Compound  Space group  Method  Energy relative to the composition-weighted average of InP and AlP in their P63mc forms [meV atom⁻¹]
AlInP2  Cm  DFT-LDA  13.73